Computed values

With RPBE//r²SCAN+rVV10, we obtain for H-passivated 4H-SiC(000-1), one H per surface C, after H→Cl exchange of 9.2 atoms per nm² (periodic surface cell, 0.98 nm² in area) (remark: a rebuilt layer, which a real surface needn't reach; on the hexagonally stacked one of this polytype's two terraces; r2SCAN+rVV10 missed its lab check on level shifts) a surface-modification-induced change in vacuum level relative to the electrostatic potential at the slab center of 2.60 eV.

Calculations on pristine rutile GeO$_{2}$(110) after substitution of 2 F for each of 5.6 O/nm² (periodic surface cell, 1.07 nm² in area) with r²SCAN+rVV10 (remark: sensitive to the slab's thickness) yield a surface-modification-induced change in vacuum level relative to the electrostatic potential at the slab center of 1.34 eV.

With r²SCAN+rVV10, we obtain for initially bare Ge(100), with buckled dimers (p(2×2)), after adsorbing 1.6 I per nm² (1.28 nm² cell) (remark: this method missed its lab check on level shifts) a surface-modification-induced change in vacuum level relative to the electrostatic potential at the slab center of 0.37 eV.

Calculations on initially bare tetragonal SrTiO3(001), SrO-ended, after replacing 9.9 O per nm² by 2 F each (1.21 nm² cell) with RPBE//r²SCAN+rVV10 (remark: a rebuilt layer, which a real surface needn't reach) yield a surface-modification-induced change in vacuum level relative to the electrostatic potential at the slab center of 1.55 eV.

With RPBE//r²SCAN+rVV10, we obtain for the restructured bare (0001) surface of β-Si$_{3}$N$_{4}$ following adsorption of 5.3 hydrogen atoms per square nanometer (periodic surface cell, 1.50 nm² in area) (remark: a rebuilt layer, which a real surface needn't reach) a surface-modification-induced change in vacuum level relative to the electrostatic potential at the slab center of -0.96 eV.

Calculations on InP(110) slab, initially bare, with Br surface coverage of 2.7 atoms per square nanometre (periodic surface cell, 1.47 nm² in area) with r²SCAN+rVV10 (remark: a rebuilt layer, which a real surface needn't reach; this method missed its lab check on level shifts) yield a surface-modification-induced change in vacuum level relative to the electrostatic potential at the slab center of 0.89 eV.

Calculations on N adsorbed on clean Si(100)-p(2×2) with tilted dimers, 13.5 atoms/nm² (periodic surface cell, 1.18 nm² in area) with r²SCAN+rVV10 (remark: a rebuilt layer, which a real surface needn't reach; this method missed its lab check on level shifts) yield a surface-modification-induced change in vacuum level relative to the electrostatic potential at the slab center of -0.35 eV.

With HSE06//r²SCAN+rVV10, we obtain for a rearranged form of bare monoclinic ZrO2(001), after replacing 8.4 O per nm² by S (periodic surface cell, 1.07 nm² in area) (remark: a rebuilt layer, which a real surface needn't reach) a surface-modification-induced change in vacuum level relative to the electrostatic potential at the slab center of 0.94 eV.

With r²SCAN+rVV10, we obtain for initially bare Si0.5Ge0.5(100), with buckled dimers (p(2×2)), after adsorbing 13.1 O per nm² (1.23 nm² cell) (remark: a rebuilt layer, which a real surface needn't reach; one random arrangement of the alloy; this method missed its lab check on level shifts) a surface-modification-induced change in vacuum level relative to the electrostatic potential at the slab center of -0.53 eV.

With RPBE//r²SCAN+rVV10, we obtain for the pristine monoclinic WO$_{3}$(001) slab after adding 1.8 HBr per nm² as adsorbate (periodic surface cell, 1.08 nm² in area) a surface-modification-induced change in vacuum level relative to the electrostatic potential at the slab center of -0.02 eV.

With RPBE//r²SCAN+rVV10, we obtain for the originally adsorbate-free (001) facet of anatase TiO$_{2}$ after an uptake of 10.9 HCl per nm² (periodic surface cell, 1.28 nm² in area) (remark: a rebuilt layer, which a real surface needn't reach; the starting surface has a lower form) a surface-modification-induced change in vacuum level relative to the electrostatic potential at the slab center of 1.30 eV.

Calculations on diamond(111), with one H on each top C atom, after replacing 4.6 H per nm² by Cl (periodic surface cell, 0.88 nm² in area) with HSE06//r²SCAN+rVV10 (remark: r2SCAN+rVV10 missed its lab check on level shifts) yield a surface-modification-induced change in vacuum level relative to the electrostatic potential at the slab center of 1.58 eV.

Calculations on GaN(0001) with every outermost Ga singly capped (NH$_{2}$:NH$_{3}$ = 3:1), after adsorptive uptake of 3.8 HF nm⁻² (periodic surface cell, 1.05 nm² in area) with rev-vdW-DF2//r²SCAN+rVV10 (remark: the polar slab has an unscreened field) yield a surface-modification-induced change in vacuum level relative to the electrostatic potential at the slab center of 0.21 eV.

With RPBE//r²SCAN+rVV10, we obtain for restructured low-cristobalite SiO$_{2}$(101) carrying NH$_{2}$, after exchanging 2.5 NH$_{2}$ nm⁻² for F (periodic surface cell, 1.63 nm² in area) (remark: the surface is metastable, as it has a lower form) a surface-modification-induced change in vacuum level relative to the electrostatic potential at the slab center of 1.21 eV.

Calculations on GaAs(110) slab, initially bare, with F surface coverage of 1.5 atoms per square nanometre (periodic surface cell, 1.35 nm² in area) with RPBE//r²SCAN+rVV10 (remark: a rebuilt layer, which a real surface needn't reach; r2SCAN+rVV10 missed its lab check on level shifts) yield a surface-modification-induced change in vacuum level relative to the electrostatic potential at the slab center of 0.26 eV.

With RPBE//r²SCAN+rVV10, we obtain for InGaZnO$_{4}$ (amorphous, initially bare) after HCl adsorption to a surface coverage of 7.7 per square nanometer (periodic surface cell, 1.16 nm² in area) (remark: a rebuilt layer, which a real surface needn't reach; one patch of a glass that a learned potential made) a surface-modification-induced change in vacuum level relative to the electrostatic potential at the slab center of 0.48 eV.